formula & symmetry & system & theory & result \\
\hline
C4H11NO2S & Pmn21 & +2.25% shear strain between [100] and [001] & HSE06+D3 & calculated smallest direct gap 8.095 eV; directional harmonic mean hole mass ⟨1/mh*⟩⁻¹ 1.464 mₑ; energy relative to the unstrained structure 0.211 meV per atom; τ 0.352 GPa \\
SrB₂PbO₆ & R3̄, rhombohedral & +3% isotropic strain within the (0001) plane & r2SCANh & calculated electronic band gap 3.31 eV \\